Calculated properties

Compound & System & Method & Remark & Result \\
\hline
amorphous InGaZnO4 of low density (4.75 g/cm³) & Zn atom (bonded to 4 O; 2.62 Å from the defect) at an O vacancy (charge 0; the missing O was bonded to 2 Ga and 1 Zn; nearest metals Ga at 2.1 Å, Ga at 2.4 Å, Zn at 2.6 Å, In at 3.6 Å and In at 3.6 Å) & LAK on r2SCAN geometries & such values missed their lab check; a learned potential made the glass & ⁶⁷Zn C_Q 36.5 MHz \\
amorphous In-Ga-Zn oxide (In:Ga:Zn = 1:2:1) & Zn atom (bonded to 4 O at 1.90 to 2.01 Å), defect-free, quenched sample 1 & HSE06 on r2SCAN geometries & such values missed their lab check; a learned potential made the glass & ⁶⁷Zn C_Q 17.4 MHz \\
a-InGaZnO (In:Ga:Zn = 3:1:2) & Zn atom (bonded to 4 O; 2.68 Å from the defect) at an O vacancy (charge +2; the missing O was bonded to 1 In, 1 Ga and 2 Zn; nearest metals Zn at 2.3 Å, In at 2.7 Å, Zn at 2.7 Å, Ga at 2.9 Å and Ga at 3.3 Å) & r²SCAN & such values missed their lab check; a learned potential made the glass; the sign means little, as η is near 1 & ⁶⁷Zn C_Q -24.0 MHz; asymmetry parameter η of the electric field gradient tensor 0.95 \\
amorphous ternary oxide containing indium and zinc in a mole ratio of 1 to 3 & Zn atom (bonded to 4 O; 2.63 Å from the defect) at interstitial H (charge -1; as H on metal; nearest metals Zn at 1.7 Å, Zn at 1.7 Å, Zn at 2.6 Å, In at 3.0 Å and Zn at 3.1 Å) & r²SCAN & such values missed their lab check; a learned potential made the glass; usually not the lowest form at this charge; includes a lasting rearrangement of the glass & ⁶⁷Zn C_Q 16.2 MHz; asymmetry parameter η of the electric field gradient tensor 0.71 \\
a-InGaZnO (In:Ga:Zn = 4:2:3) & Zn atom (bonded to 4 O at 1.92 to 2.07 Å), quenched structure 5, no defects & r²SCAN & such values missed their lab check; a learned potential made the glass & ⁶⁷Zn C_Q -24.3 MHz; asymmetry parameter η of the electric field gradient tensor 0.42 \\
amorphous ternary oxide containing gallium and zinc in a mole ratio of 1 to 1 & Zn atom (with a share of the trapped electrons; neighbours O at 1.94, 2.08 and 2.14 Å; nearest metal Zn at 2.49 Å; 3.65 Å from the defect) at interstitial H (charge -1; as a hydroxyl; nearest metals Zn at 2.5 Å, Ga at 2.6 Å, Zn at 2.6 Å, Zn at 2.6 Å and Zn at 2.6 Å) & r²SCAN & such values missed their lab check; a learned potential made the glass; it may ionize in a larger cell; metals trap two of the electrons, and in HSE06 such forms are almost never as stable as charge +1; includes a lasting rearrangement of the glass & ⁶⁷Zn C_Q -19.7 MHz; asymmetry parameter η of the electric field gradient tensor 0.66 \\
a-InGaZnO (In:Ga:Zn = 1:1:2) & Zn atom (bonded to 5 O at 1.97 to 2.29 Å), quenched structure 6, no defects & HSE06 on r2SCAN geometries & such values missed their lab check; a learned potential made the glass & ⁶⁷Zn C_Q 31.1 MHz \\
amorphous ternary oxide containing gallium and zinc in a mole ratio of 1 to 5 & Zn atom (bonded to 4 O at 1.90 to 2.02 Å), quenched structure 2, no defects & r2SCAN with semicore states & such values missed their lab check; a learned potential made the glass & ⁶⁷Zn C_Q -13.9 MHz \\